DFT results

Formula & Symmetry & System & Theory & Remark & Result \\
\hline
ThHf2O6 & C2/m & (10-1) surface, against: GaN & band alignment (HSE06, as a correction to r2SCAN) & - & barrier for electrons from GaN by HSE06 2.17 eV; barrier for holes from GaN by HSE06 1.30 eV; limiting barrier from GaN by HSE06 at the most stable face 1.30 eV \\
orthorhombic gadolinium orthogallate (GdGaO$_{3}$) & Pnma, no. 62 & (010) slab, against: GaN & band alignment (HSE06, as a correction to r2SCAN) & about 0.7 eV more on a face of like energy & barrier for electrons from GaN by HSE06 1.21 eV \\
scheelite-type lanthanum arsenate (001) & - & against: GaN & band alignment (HSE06, as a correction to r2SCAN) & - & barrier for electrons from GaN by HSE06 1.28 eV; barrier for holes from GaN by HSE06 1.88 eV; limiting barrier from GaN by HSE06 at the most stable face 1.28 eV \\
monoclinic La$_{2}$O$_{2}$(SeO$_{4}$) & C2/c, no. 15 & (310) slab, against: GaN & band alignment (HSE06, as a correction to r2SCAN) & - & barrier for electrons from GaN by HSE06 1.11 eV; barrier for holes from GaN by HSE06 1.16 eV; limiting barrier from GaN by HSE06 at the most stable face 1.11 eV \\